Computed values

Task: estimate the HSE06 result for oxygen interstitial near the heterointerface of an amorphous ZrO2 film on amorphous SiO2 (distance to interface 1 = 0.8 Å, in a-ZrO2, CN(O) = 2 at q = +2, CN(Zr) = 3 at q = -2) (remark: one site in one model; the defect moves or rebonds away from this site; not converged with the cell's size; its depth differs with its charge; this method missed its lab check; includes rebonding).
Answer: total mass-weighted displacement, +2/0 20.9 amu^½ Å